Simulation summary

Crystal  Case  Method  Remark  A_iso(¹⁰⁵Pd) [MHz]  Dipolar ¹⁰⁵Pd hyperfine coupling constant T (A∥ = A_iso + 2T) [MHz]
ZnO (zinc oxide)  Pd replacing Zn (Pd_Zn), charge 0, spin 1, about Cs symmetry, nucleus: Pd with 4 O at 2.12 to 2.14 Å, part of the defect and with the most spin  r2SCAN on HSE06 geometries  transition-metal guests' couplings missed their lab check; the orbital term is left out, and may be large  90.8  -6.12